Simulation summary

r2SCAN predicts that MgZrO3 (Pnma) has a modulus of elasticity in shear of 91.9 GPa, a Young's modulus of 235 GPa, a Poisson ratio of 0.28, a crystallographic density D_x of 4.74 g/cc, a bulk modulus of 174 GPa and a universal anisotropic index of 0.10.